Simulation summary

1. orthorhombic AuSi (Imma): r2SCAN+rVV10 mass per unit volume 9.57 g/cm^3, energy above the convex hull of competing phases 120 meV atom⁻¹, cohesive energy 4.20 eV/atom, density of states at the Fermi level 0.203 per eV per atom
2. Sr(N3)2 (Fddd): r2SCANh net spin moment 0.00 μB per atom
3. monoclinic SrSiN2 (P21/c): r2SCAN+rVV10 mass per unit volume 4.38 g/cm^3, energy above the convex hull of competing phases -93 meV atom⁻¹, cohesive energy 5.55 eV/atom
4. monoclinic MgSiAsP (Cc): an optimally tuned hybrid with spin-orbit coupling theoretical Eg 2.05 eV
5. orthorhombic Ca2MgPd2 (Immm), (001)-oriented surface: DFT (PBEsol) E_surf 0.81 J/m2
6. rhombohedral In3AsS3 (R3m): r2SCAN+rVV10 mass per unit volume 4.84 g/cm^3, energy above the convex hull of competing phases 376 meV atom⁻¹, cohesive energy 3.17 eV/atom
7. SnSb4O12 (Pbcn), (100) surface: r2SCAN meta-GGA E_surf 0.80 J/m2
8. monoclinic Sr3TiNb4O15 (Pc): r2SCAN meta-GGA formation enthalpy -3.16 eV/atom
9. lead-tin yellow type I (Pb2SnO4) (P42/mbc): HSE06 hybrid DFT theoretical lowest direct bandgap 3.31 eV, bandgap calculated with spin–orbit coupling (SOC) 3.09 eV
10. calcite-type indium orthoborate: Meep, on r2SCAN with the gap of HSE06 flat-lens zone efficiency at λ = 365 nm 39.2 %
11. tetragonal lead diselenide (I4/mcm): r2SCAN+rVV10, with independent particles 193 nm k value of the film 1.96, film n at 193 nm 1.17, thickness for OD 3 at 193 nm 57 nm
12. monoclinic Sc3AsTe2 (C2/m): r2SCAN+rVV10 shear modulus μ 46 GPa, Young's modulus (Y) 115 GPa
13. trigonal Rh2Cu (P-3m1): linear response in r2SCAN λ 0.29
14. hexagonal CaZnGe (P63/mmc): r2SCAN meta-GGA formation enthalpy -0.63 eV/atom
15. orthorhombic PtGeSe (Pca21): phonons at Γ and the response to a field (r2SCAN+rVV10) static dielectric constant εs (AMSET input) 23.9, effective polar phonon energy 26 meV
16. Ga3BO6 (Pnma), temperature: 300, mass of: Ga, mass: 52.0: Boltzmann equation in r2SCAN, with Ga's mass set to 52 relative coherence contribution to the lattice thermal conductivity at 300 K (BTE, r2SCAN, one element's mass changed) 11.73 %, 4-phonon to total scattering rate ratio τ_4ph⁻¹/τ_tot⁻¹ for heat-carrying modes with one element's mass rescaled (phonon BTE, r2SCAN, 300 K) 6.9 %, Λ50 at 300 K (phonon BTE, r2SCAN, mass of one element changed) 24.5 nm, r2SCAN phonon thermal conductivity in the a direction at 300 K from Boltzmann transport theory with one element's mass artificially altered 4.78 W/mK, r2SCAN lattice thermal conductivity κ_lat in the b direction at 300 K from the Boltzmann transport equation with one element's mass altered 5.43 W/mK, lattice thermal conductivity along the c axis at 300 K (BTE, r2SCAN, one element's mass modified) 6.32 W/mK